## methylated a-SiO2 slab modeling SiOCH, bearing 2.8 Si-CH3 groups and 1.4 OH groups per nm², reaction O-H* + RuCpEt(CO)2 → O-RuEt(CO)2* + CpH (RuCpEt(CO)2 = dicarbonyl(cyclopentadienyl)(ethyl)ruthenium) at a full inhibitor layer of acetic acid (bound by AcOH + OH* → C2H3O2* + H2O; 0.7 per nm²), lateral cell area 1.45 nm², under 10 Pa of gas
transition-state theory on optB88-vdW//r2SCAN+rVV10 results
remark: not checked against measurements; one patch of a glass that a learned potential made; the slab may have a lower form; with estimated vibrations
log10(net TOF / s⁻¹) at 150 °C, without competing reactions: -16.1
log10(net TOF / s⁻¹) at 250 °C, without competing reactions: -12.3
log10(net TOF / s⁻¹) at 350 °C, without competing reactions: -9.8